DFT results

When a (110)-oriented YScCu2 surface (No. 123) (7.0 Å film) is calculated with LDA, the average DOS within approximately ±0.2 eV of the Fermi level is 0.920 states/eV per atom.